Computed values

formula	case	theory	remark	mixing enthalpy ΔH_mix with respect to Bi₂Se₂Te and Sb₂Se₂Te in the same 2D structure [meV atom⁻¹]
BiSbSe₂Te	atomically thin sheet	PBE+D3	doubtful: it includes the strain energy of another functional's geometry	-1.643